Computed values

one-OH-one-H-per-dimer Si(100)-(2×1) with all OH on the same side of the row, etch step (*Si)2(*SiH)Si(OH) + HCl(g) → (*Si)2SiCl(OH) + *SiH2 (HCl breaking the Si-Si dimer bond), 1.18 nm² surface cell by transition-state theory on r²SCAN+rVV10 (remark: this method missed its lab check on barriers) → log10 of the rate of crossing the barrier in s⁻¹ (from the gas at 1 Torr, per free site, 25 °C) -5.1, log10 of the rate of crossing the barrier in s⁻¹ (from the gas at 1 Torr, per free site, 250 °C) -1.9, log10 of the rate of crossing the barrier in s⁻¹ (from the gas at 1 Torr, per free site, 600 °C) 0.0, log10 of the rate constant of crossing the barrier in s⁻¹ (from the adsorbed state, 25 °C) -3.1, log10 of the rate constant of crossing the barrier in s⁻¹ (from the adsorbed state, 250 °C) 3.7, log10 of the rate constant of crossing the barrier in s⁻¹ (from the adsorbed state, 600 °C) 7.3
low-cristobalite SiO₂(101) with 4.9 single silanol groups per square nanometre, reaction O-WCl4* + H2O → O-WCl3(OH)* + HCl (co-reactant's ligand exchange; following O-H* + WCl5 → O-WCl4* + HCl; the grafted W is bonded to one O and one OH of the surface), 1.63 nm² surface cell by transition-state theory on rev-vdW-DF2//r²SCAN+rVV10 (remark: r2SCAN+rVV10 missed its lab check on barriers; the products lie above the transition state; the saddle may be that of another motion) → log10 of the rate of crossing the barrier in s⁻¹ (from the gas at 1 Torr, per free site, 300 °C) 4.4, log10 of the rate of crossing the barrier in s⁻¹ (from the gas at 1 Torr, per free site, 400 °C) 4.1, log10 of the rate constant of crossing the barrier in s⁻¹ (from the adsorbed state, 100 °C) 0.5, log10 of the rate constant of crossing the barrier in s⁻¹ (from the adsorbed state, 200 °C) 3.2, log10 of the rate constant of crossing the barrier in s⁻¹ (from the adsorbed state, 300 °C) 5.0, log10 of the rate constant of crossing the barrier in s⁻¹ (from the adsorbed state, 400 °C) 6.2